Crystal; Symmetry; Functional; B_0 [GPa]
La8RhGe5; I-4; r2SCAN; 52